[PBEsol] CsRbAuP (space group Ama2): bulk modulus = 20 GPa
[r2SCAN] ScInS2, film, in (11-20) orientation,, thickness: approx. 7 Å, indexing: ordered cell, substitution: Te for outermost S: electron affinity = 3.85 eV
[PBEsol] Hf3Sc3Au8 (space group Amm2): calculated band gap = 0.00 eV
[mBEEF] Co2NiPd5 (space group P2/m): net magnetic moment = 0.81 μB/atom
[TASK] RbTlI2(11-20) (space group R3m), 12.3 Å slab: electron affinity = 0.67 eV
[PBEsol] Y2CuGa, film, in (110) orientation,, thickness ≈ 7 Å, In substituted for the outermost Ga: mean distance to the nearest neighbour = 2.932 Å, height between the outermost atoms = 5.634 Å, distance from a replaced site to the nearest atom of the rest of the film = 3.069 Å
[LDA] Cd4Zn2S3Te3 (space group P1), neutral sulfur vacancy (V_S) (next to 3 Cd and 1 Zn), vs. pure elements, 24 atoms/cell (remark: doubtful: it includes the strain energy of another functional's geometry): formation energy = 3.24 eV
[HSE06] Ga5AlP3Sb3 (space group Pmm2), neutral phosphorus vacancy (V_P) (site 2 of 3), cell size N_atoms = 24: calculated gap between filled and empty levels = 0.000 eV
[r2SCAN+D4] GaAlBN3 (space group P21), neutral aluminum vacancy (V_Al), vs. pure elements, 36 atoms/cell (remark: doubtful: the cell isn't fully relaxed): formation energy = 8.21 eV
[r2SCAN] SrPbCdO2Cl2 (space group Cm), chlorine-site iodine (I_Cl) (next to 2 Cd and 2 Sr), 1 out of 8: calculated widest gap near the Fermi level = 3.362 eV, calculated gap between filled and empty levels = 3.362 eV
[r2SCAN] Co2ZrSi2 (space group I4/mmm), Ge substituting for Si, 1 in 10: substitution energy = 0.83 eV
[r2SCAN+rVV10] MgScPdNi (space group F-43m), neutral Sc-on-Mg antisite, 32-atom cell: density of states within about 0.4 eV of the Fermi level = 0.592 states/eV per atom
[HSE06] Fe2PdMn2Co4 (space group C2/m): net magnetic moment = 2.36 μB/atom
[PET-OMat-S (machine-learned potential)] Ba2YO3F (space group P4/nmm), barium-site rubidium (Rb_Ba) (5-fold site), 1 out of 8: substitution energy = 3.40 eV
[PET-OMat-S (machine-learned potential)] Mo3ReS6Se2 (space group Pmm2), neutral sulfur vacancy (V_S) (next to 2 Mo and 1 Re), vs. pure elements, 24 atoms/cell (remark: doubtful: it includes the strain energy of another functional's geometry): formation energy = 1.90 eV
[AM05] Ba3SrO4 (space group Amm2): formation energy = -2.60 eV/atom